| Compound | Symmetry | Method | Valence spin splitting [meV] | Valence spin splitting coefficient α [eV Å] | Conduction spin splitting [meV] | Conduction spin splitting coefficient α [eV Å] |
|---|---|---|---|---|---|---|
| KAuI2 | R-3m | r²SCAN + SOC | 0.00 | 0.00 | 0.00 | 0.00 |